compound & space group & system & functional & result \\
\hline
SnMo$_{3}$Se$_{2}$Te$_{6}$ & No. 156 & - & r²SCAN+rVV10 & D$_{calc}$ 7.131 g cm⁻³; mean nearest-neighbour (NN) spacing 2.733 angstrom; unit-cell parameter a 3.547 angstrom; c 28.42 angstrom; ⟨d$_{NN}$⟩ (Sn site, 6-fold coordination) 2.949 angstrom \\
K2SnSeTe & P21/m & +2.25% uniaxial strain along [010] & r2SCAN meta-GGA & energy relative to the unstrained structure 2.002 meV per atom; σ$_{uniaxial}$ (tensile > 0) 0.731 GPa \\